Calculated properties

According to MS1, Lu3Se2S [Immm] has a density of states within about 0.2 eV of the Fermi level of 0.431 states/eV per atom.
At the rVV10 level, C4H12CdI2N4O4 [Fdd2] shows a formation energy of -0.60 eV per atom.
According to DFT-r2SCAN, BaAg2TiSSe3 [Cm] has an onset of strong absorption (10 per μm) of 1.628 eV, a reflectance at 589 nm of 27.58 %, a refractive index at 589 nm of 2.914, an extinction coefficient at 589 nm of 0.881, a refractive index at 193 nm of 1.900 and an extinction coefficient at 193 nm of 1.433.
At the PET-OMat-S (machine-learned potential) level, LaFe2Ga [P63/mmc] shows an elastic constant C44 of 19.41 GPa, a Poisson's ratio (Hill average) of 0.318, a longitudinal speed of sound in a polycrystal of 4.364 km/s, a transverse speed of sound in a polycrystal of 2.255 km/s and an elastic Debye temperature of 280.1 K.
According to DFT-PBEsol, LaPtGaSi [Cmcm] has a bulk modulus of 111 GPa.
At the PET-MAD-S 1.6 (machine-learned potential) level, CaAl2Po4 [I422] shows a shear modulus (Hill average) of 11.02 GPa, a Young's modulus (Hill average) of 28.78 GPa, an elastic constant C11 of 28.15 GPa, an elastic constant C12 of 23.64 GPa, an elastic constant C13 of 14.93 GPa and an elastic constant C33 of 66.79 GPa.
At the DFT-r2SCAN level, CrTi2SiC4 [P3m1] (at the lattice parameters of WTi2SiC4) shows a density of states within about 0.2 eV of the Fermi level of 0.094 states/eV per atom, a spin polarisation near the Fermi level of 99.92 % and a largest spin moment on one atom of 2.228 μB.
According to DFT-r2SCAN, Au6Si2O7 [C2/m] has a mean distance from the Au site to its first shell of neighbours of 2.359 Å.